{"formula": "a-InGaZnO4 model prepared by cooling at 3 K/ps", "case": "Ga atom (bonded to 4 O; 2.49 Å from the defect) at interstitial H (charge -1; as a hydroxyl; nearest metals Ga at 2.5 Å, Zn at 2.5 Å, In at 2.6 Å, In at 2.6 Å and Zn at 3.3 Å)", "xc": "r2SCAN", "remark": "such values missed their lab check; a learned potential made the glass; it may ionize in a larger cell; metals trap two of the electrons, and in HSE06 such forms are almost never as stable as charge +1", "⁷¹Ga NMR quadrupolar coupling parameter C_Q [MHz]": -7.0, "electric field gradient asymmetry parameter": 0.73}